With MACE-MPA-0 (machine-learned potential), we obtain for a Co substitutional on Pt in Ni6PtFe (Fm-3m) (1 out of 4) a substitution energy E_sub of 0.21 eV.

Calculations on a Hf substitutional on Zr in TiZrPb2O6 (P4mm) (1 out of 4) with DFT (PBE) yield a calculated largest gap near EF of 2.443 eV and a calculated E_gap (HOMO-LUMO) of 2.443 eV.